First-principles data

(111)-oriented L12 PtFe3 surface, 8.6 Å thick layer; PBEsol (remark: doubtful); density of states within about 0.2 eV of the Fermi level: 1.199 states/eV per atom
Au3CuIn2, (110) film, about 8 Å thick, with Al for the outermost In; PBEsol (remark: doubtful); density of states within about 0.2 eV of the Fermi level: 0.336 states/eV per atom
Ti2SeS (Imm2), (100) surface, 10.0 Å film; PBE; density of states within about 0.2 eV of the Fermi level: 0.771 states/eV per atom
FePt, (110) film, about 8 Å thick, with Ni for the outermost Fe; PBEsol; density of states within about 0.2 eV of the Fermi level: 0.832 states/eV per atom; spin polarisation near the Fermi level: -25.56 %; largest spin moment on one atom: 3.088 μB